Crystal, Symmetry, Case, Method, Result
KSnAs, No. 186, -, DFT (r2SCAN), mass density 4.07 g/cm^3; E_coh per atom 2.83 eV atom⁻¹
LuY3W2O12, No. 13, -, r2SCANh, computed band gap E_g 4.52 eV
VIrSi, No. 216, -, r2SCAN+rVV10, computed band gap E_g 0.45 eV
TlAgPdBr6, No. 146, -, r2SCAN+rVV10, V/N 27.3 Å^3/atom
Ni3CuAl2, No. 164, -, DFT (r2SCAN), shear modulus μ 44.7 GPa; Young's modulus E 124 GPa
Ca(OH)2·H2O, No. 6, -, r2SCAN+D3, V/N 8.5 Å^3/atom
K2LiCrF6, No. 123, bands: r2scan, DFT (r2SCAN), frontier d-band width W 0.54 eV; maximum hopping amplitude t_max of the frontier d bands 0.128 eV; variation in orbital energy among the frontier d orbitals 0.14 eV
Rb2MnO3, No. 15, -, PBE+U, computed E_g^dir 2.09 eV
Hg2OF2, No. 12, -, hybrid DFT (HSE06), computed E_g^dir 2.67 eV
AgMnF5, No. 2, -, r2SCAN+U+rVV10, mass density 4.63 g/cm^3; energy above the convex hull of competing phases 5 meV atom⁻¹; density of states at the Fermi level 0.27 per eV per atom
Ta4WOsTe2, No. 99, -, r2SCAN+rVV10, mass density 14.30 g/cm^3; energy above the convex hull of competing phases 271 meV atom⁻¹; E_coh per atom 7.02 eV atom⁻¹; density of states at the Fermi level 0.69 per eV per atom
CaH(BH4), No. 31, -, DFT (r2SCAN), formation enthalpy -0.42 eV atom⁻¹